amorphous Si3N4 surface with 4.3 NH2 nm⁻² and 4.3 NH nm⁻², reaction RuO4 → RuO4* (in which the surface's Si-N bond parts) at a full inhibitor layer of benzotriazole (bound by benzotriazole + NH2* → C6H4N3* + NH3; 3.4 per nm²), lateral cell area 1.16 nm², under 10 Pa of gas / transition-state theory on HSE06-D3(BJ)//r²SCAN+rVV10 (remark: not checked against measurements; a structure isn't fully relaxed; from a constrained structure, not a true saddle; its edge-sharing tetrahedra may be unusually reactive; one patch of a glass that a learned potential made; the slab has a lower form; with estimated vibrations) / log10 of the forward rate constant from the adsorbed state (s⁻¹) at 250 °C -15.8
amorphous Al2O3 with 7.2×10¹⁴ OH/cm², reaction Mo(CO)6 → Mo(CO)5* + CO at a full inhibitor layer of butylphosphonic acid (bound by BuPO3H2 + OH* → PC4H10O3* + H2O; 5.4 per nm²), lateral cell area 1.11 nm², under 10 Pa of gas / transition-state theory on rev-vdW-DF2//r²SCAN+rVV10 (remark: not checked against measurements; a structure isn't fully relaxed; from a constrained structure, not a true saddle; one patch of a glass that a learned potential made; the reference layer relaxed to a lower form; the slab has a lower form; with estimated vibrations) / log10 of the forward rate constant from the adsorbed state (s⁻¹) at 250 °C -107.5
amorphous SiO2 with 4.1 OH per nm², reaction [C2H3O2]* + WF6 → F* + [C2H3O2]WF5 at a full inhibitor layer of acetic acid (bound by AcOH + OH* → C2H3O2* + H2O; 3.4 per nm²), less one molecule per cell,, 1.45 nm² cell, gas at 10 Pa / transition-state theory on HSE06-D3(BJ)//r²SCAN+rVV10 (remark: not checked against measurements; an unconfirmed saddle; one patch of a glass that a learned potential made; the slab has a lower form; with estimated vibrations) / log10 of the forward rate constant from the adsorbed state (s⁻¹) at 400 °C 2.9